- amorphous InGaZnO4 with a low mass density of 5.53 g cm⁻³, Ga atom (bonded to 4 O; 3.88 Å from the defect) at an O vacancy holding one H (charge +1; as H on metal; the missing O was bonded to 2 In and 1 Ga; nearest metals Ga at 2.0 Å, In at 2.1 Å, In at 2.7 Å, Ga at 3.0 Å and Zn at 3.3 Å): LAK on r2SCAN geometries (remark: such values missed their lab check; a learned potential made the glass) nuclear quadrupole coupling constant C_Q of ⁷¹Ga -6.8 MHz
- amorphous SiO2 with 4.1 OH per nm², band of the antisymmetric deformation of CH3 bonded to C (mixed with the scissor of CH2 bonded to C and N; antisymmetric deformation of CH3 bonded to N; 6 modes per cell) at the reacting site after the step O-H* + Hf(NEtMe)4 → O-Hf(NEtMe)3* + HNEtMe, 1.5 nm² cell: r2SCAN+rVV10 (remark: such values missed their lab check in r2SCAN+rVV10; one small patch, and a learned potential made the glass; the product may have lower forms) lowest harmonic frequency in the band 1473 cm-1, harmonic frequency ω of the band's highest-frequency mode 1490 cm-1